{"formula": "freestanding (001)-oriented antipolar Pbca HfO2 thin film with a thickness of 6 cation layers", "case": "indexed on a 10.0 × 5.2 × 5.0 Å cell, clean surfaces, 1 La substituting for Hf and 1 interstitial H per 52 Å² cell, dopants in the subsurface cation layer", "xc": "PBEsol on r²SCAN+rVV10 geometries", "remark": "not checked against measurements; includes a move of the H to the surface", "solution energy (taking up hexagonal La2O3 and H2O and giving off monoclinic HfO2) [eV per La]": -0.568, "change on doping in the vacuum-level step (face near the dopants minus far face) [eV]": -0.92}
{"formula": "free-standing (101) slab of tetragonal (P42/nmc) ZrO2 with 6 cation layers", "case": "indexed on a 3.6 × 3.6 × 5.2 Å cell, with 2 H2O taken up on each face, doped with 1 La for Zr and 1 interstitial H per 45 Å² cell, dopants in the outermost cation layer", "xc": "r²SCAN+rVV10", "remark": "not checked against measurements; includes a lasting rearrangement of the host", "solution energy (taking up hexagonal La2O3 and H2O and giving off monoclinic ZrO2) [eV per La]": -1.636}
{"formula": "6-cation-layer rutile (P42/mnm) TiO2(110) slab in vacuum", "case": "2×1 cell, bare, La–F codoped (1 La for Ti, 1 F for O) per 38 Å² cell, dopants in the outermost cation layer", "xc": "LDA on r²SCAN+rVV10 geometries", "remark": "not checked against measurements", "solution energy (taking up hexagonal La2O3 and HF and giving off rutile TiO2 and H2O) [eV per La]": -0.678, "change on doping in the vacuum-level step (face near the dopants minus far face) [eV]": -2.56}
{"formula": "free-standing (101) slab of tetragonal (P42/nmc) Hf0.5Zr0.5O2 with 6 cation layers", "case": "indexed on a 3.6 × 3.6 × 5.2 Å cell, Hf and Zr in alternate planes, bare, doped with 1 La for Hf and 1 F for O per 45 Å² cell, dopants in the outermost cation layer", "xc": "r²SCAN+rVV10", "remark": "not checked against measurements; the doped film is only metastable", "solution energy (taking up hexagonal La2O3 and HF and giving off monoclinic HfO2 and H2O) [eV per La]": -2.993, "change on doping in the vacuum-level step (face near the dopants minus far face) [eV]": -0.46}